DFT results

With r2SCAN+rVV10, we obtain for Hf0.5Zr0.5O2 in the polar orthorhombic Pca2_1 structure with La replacing 6.25% of the cations and O vacancies on 1.56% (compensating) and 1.56% (uncompensated) of the O sites (0 GPa, Hf15Zr15La2O62 quasirandom supercell, single configuration) an average polar anion displacement relative to the fluorite structure of 0.277 Å.